| Crystal | Symmetry | Case | Functional | Electron work function [eV] |
|---|---|---|---|---|
| TaNb2CN2 | Immm | (001) surface, 14.2 Å film | DFT-PBE | 3.36 |